Computed values

Compound & Space group & Case & Functional & E_surf [J/m²] \\
\hline
ZnPt2Si2 (1 1 0) surface & C2/m, #12 & film thickness 8.2 Å & PBEsol & 1.49 \\
Au2Sn & I4/mmm & (100) surface, 13.0 Å film & r2SCAN & 0.71 \\